First-principles data

| Crystal | Space group | Functional | Result |
|---|---|---|---|
| orthorhombic C₃H₃IO₂ | Cmce | r2SCAN+rVV10 | I 5p PDOS per atom integrated over occupied states 4.9; centroid of the occupied I 5p PDOS (E_VBM = 0) -1.50 eV |
| monoclinic Mg₂MnTaN₄ | P2/m | DFT-r2SCAN | bare Drude plasma energy 2.25 eV; minimum Drude plasma frequency over polarization directions 1.71 eV; lowest plasmon frequency 21.87 eV; solar-weighted absorptance of an optically thick sample 72 %; daylight transmittance of a 10 nm film 59 %; hyperbolic bandwidth 0.15 eV |
| monoclinic ZnAs₂F₈ | C2/c | r2SCAN+rVV10 | Zn 3d PDOS per atom integrated over occupied states 10; centroid of the occupied Zn 3d PDOS (E_VBM = 0) -3.49 eV; As 4s PDOS per atom integrated over occupied states 1.6; centroid of the occupied As 4s PDOS (E_VBM = 0) -6.29 eV; As 4p PDOS per atom integrated over occupied states 1.3; centroid of the occupied As 4p PDOS (E_VBM = 0) -4.27 eV |
| monoclinic TiW₃P₄ | Pm | DFT-r2SCAN | absorption cross section per particle volume (C_abs/V) for a small sphere immersed in water, 400 to 700 nm 13 μm²/μm³; absorption cross section per particle volume (C_abs/V) for a small sphere immersed in water, 700 to 1350 nm 4.2 μm²/μm³ |
| triclinic MnTa₂S₆ | P-1 | r2SCAN+rVV10 | shear modulus of elasticity 17.4 GPa; E 44.7 GPa; Poisson ratio (ν) 0.28; volumetric mass density 5.31 g/cc; bulk modulus 28.1 GPa; A^U 6.9 |
| Sr2CaAuN | P4/mmm | r2SCAN+rVV10 | average partial charge on strontium by Bader partitioning 1.32 e; average partial charge on calcium by Bader partitioning 1.33 e; average partial charge on gold by Bader partitioning -1.93 e; average partial charge on nitrogen by Bader partitioning -2.04 e |
| tetragonal YTa₂Al₄ | I4/mmm | DFT-r2SCAN | formation energy -0.43 eV atom⁻¹ |
| SrMgPt2In | I-4m2 | DFT-r2SCAN | formation energy -0.86 eV atom⁻¹ |
| orthorhombic La₂GaSbO₇ | Imma | DFT-r2SCAN | absolute value of the nuclear quadrupole coupling constant of antimony 166 MHz; highest Sb NQR frequency 49.3 MHz |
| monoclinic Na₃MnRh₂S₆ | C2/m | DFT-r2SCAN | Mn 3d PDOS per atom integrated over occupied states 5.2; centroid of the occupied Mn 3d PDOS (E_VBM = 0) -3.43 eV; Rh 4d PDOS per atom integrated over occupied states 7.8; centroid of the occupied Rh 4d PDOS (E_VBM = 0) -2.75 eV; S 3p PDOS per atom integrated over occupied states 4.8; centroid of the occupied S 3p PDOS (E_VBM = 0) -3.47 eV |
| orthorhombic Na₃Cd₂Cl₇ | Cmc2₁ | DFT-r2SCAN | hole effective mass along c 3.9 mₑ; hole effective mass along the b axis 5.9 mₑ; hole effective mass along a 27 mₑ |
| trirutile iron tellurate | - | r2SCAN+U | average partial charge on iron by Bader partitioning 2.00 e; average partial charge on tellurium by Bader partitioning 3.46 e; average partial charge on oxygen by Bader partitioning -1.24 e |
| triclinic C₁₄H₆Br₂O₂ | P-1 | r2SCAN+rVV10 | m_e* 4.70 mₑ |
| monoclinic TlV₃O₈ | P2₁/m | DFT-r2SCAN | electron effective mass m_e* along the b direction 1.8 mₑ; m_e*[100] 2.3 mₑ; electron effective mass perpendicular to the ab plane 41 mₑ |
| tetragonal La₂ZnGa₄Al₃ | P-4m2 | DFT-r2SCAN | unscreened plasma frequency 4.35 eV; Fermi velocity v_F (rms) 7.58 ×10⁵ m/s; electrical resistivity times electron MFP 21.0 ×10⁻¹⁶ Ω m²; minimum plasma frequency 3.17 eV; largest principal plasma frequency 4.84 eV; ρ_0λ along the best axis 18.0 ×10⁻¹⁶ Ω m² |
| triclinic CaV₂O₄ | P1 | r2SCAN+U | electron effective mass at 2° from the normal to the bc plane 10 mₑ; electron effective mass m_e* along the b direction 23 mₑ |